DFT results

Within r2SCAN+U, orthorhombic F4Li2V (Imma) is found to have a calculated direct band gap of 3.53 eV.
orthorhombic GaMnY (Amm2) was studied in r2SCAN (remark: the magnetic order is undecided), where its net spin moment equals 0.00 Bohr magnetons per atom.